DFT results

DFT-r2SCAN predicts that PtCo in I4_1/amd has a ρ_calc of 15.78 g/cm^3, a ΔE vs. competing phases of 44 meV atom⁻¹, a cohesive energy (E_coh) of 5.30 eV atom⁻¹ and an electronic DOS g(E_F) of 0.70 per eV per atom. Measurements on PtCo (P4/mmm) find a density of 15.5 g/cm³ (equiatomic permanent-magnet alloy).
DFT-HSE06 gives HfRu2Ge in Fm-3m a computed band gap E_g of 0.53 eV.
DFT-r2SCAN gives TiCu4Te4 in P-43m a net spin moment of 0.00 μB/atom.
DFT-HSE06 predicts that Na2SiO3 in P6_3mc has a computed band gap E_g of 4.95 eV.
DFT-HSE06 gives h-MgO a computed band gap E_g of 5.04 eV. In the lab, MgO (Fm-3m) shows a band gap of 8.0 eV (probably optical gap).
DFT-r2SCAN predicts that WZr15O9N16 in R3 has a volume per atom of 12.7 Å³ per atom.
RPBE gives the (111) surface plane of SnPdLi2 in F-43m an energy of hydrogen adsorption with the revised Perdew–Burke–Ernzerhof (RPBE) functional of -0.23 eV.
r2SCAN+rVV10 gives Cd2Si2SbAs3 in C2 a bulk modulus B of 65 GPa.
r2SCAN+rVV10 gives DySF in P4/nmm a bulk modulus B of 123 GPa.
DFT-r2SCAN predicts that Cd3PbSi2O9 in P2_1/c has a ρ_calc of 6.38 g/cm^3, a ΔE vs. competing phases of 24 meV atom⁻¹ and a cohesive energy (E_coh) of 4.66 eV atom⁻¹.
PBE0 predicts that Ga2Mg21Ca11Li2O36 in P3m1 has a net spin moment of 0.00 μB/atom.
r2SCAN+U+rVV10 gives Cu2BiO4 in I4_1/a a bulk modulus B of 160 GPa.
DFT-r2SCAN predicts that SnPt3Sc4 in P4/mmm has a volume per atom of 18.9 Å³ per atom.
r2SCAN+D4 gives the (010) surface plane of BSe in Cmc2_1 a surface energy σ of 0.55 J m⁻².
r2SCAN+rVV10 predicts that TlGaO4H2 in Cm has a ΔE_f of -1.28 eV atom⁻¹.
DFT-r2SCAN gives LaO in P-3m1 (remark: the magnetic order is undecided) a net spin moment of 0.02 μB/atom.